Calculated properties

r²SCAN predicts that VW₃Ge₂Si₆ (C2/m) has a ΔH_f of -0.2 eV per atom. GGA-PBEsol predicts that V₄Fe₄Bi₃Sb (P-43m) has a ΔH_f of 0.1 eV per atom. PET-MAD-S 1.6 (machine-learned potential) gives CaHgAs (P-62m) a ΔH_f of -0.7 eV per atom. GGA-PBE predicts that Ti₂ReRu (Fm-3m) has a ΔH_f of -0.6 eV per atom. GGA-PBEsol predicts that BeOs₂Si (Fm-3m) has a ΔH_f of -0.3 eV per atom. LDA gives WTe₂ (Pmn2₁) (remark: doubtful: it includes the strain energy of another functional's geometry) a ΔH_f of -0.1 eV per atom. In experiments on it, the formation enthalpy is -38 kJ/mol (single crystal, 298.15 K, fluorine combustion calorimetry). GGA-PBEsol gives Ti₃Co₃SiGe₂ (P-6) a ΔH_f of -0.7 eV per atom. PET-OMat-S (machine-learned potential) gives InGaAl₂SbAs₃ (Pm) a ΔH_f of -0.3 eV per atom. LDA predicts that a two-dimensional (2D) nanosheet of SiMoN₂H₄ (Amm2) (1 layer thick) (remark: doubtful: it includes the strain energy of another functional's geometry) has a ΔH_f of -0.1 eV per atom. AM05 gives Al2InGa3As2N4 (P1) (remark: doubtful: it includes the strain energy of another functional's geometry) a ΔH_f of -0.5 eV per atom. GGA-PBEsol predicts that InGa2P2Sb (P3m1) has a ΔH_f of -0.1 eV per atom. LDA gives Zn₂NCl (R3m) (remark: doubtful: it includes the strain energy of another functional's geometry) a ΔH_f of -0.5 eV per atom. GGA-PBE gives KNa2SbS4 (I-42m) a ΔH_f of -0.8 eV per atom. PBE+D3(BJ) predicts that NbSeSBr₂ (Cm) has a ΔH_f of -1.0 eV per atom. r²SCAN gives Na₂MnTa₃O₈ (R3m) (remark: doubtful: it includes the strain energy of another functional's geometry) a ΔH_f of -2.5 eV per atom. optB88-vdW gives HfZrMoW₃ (R3m) (remark: doubtful: it includes the strain energy of another functional's geometry) a ΔH_f of -0.2 eV per atom.